- monoclinic CaNb₂S₆ (C2/m): HSE06 shortest Nb nearest-neighbour distance 2.243 Å, maximum distance from Nb to its first-shell neighbors 2.772 Å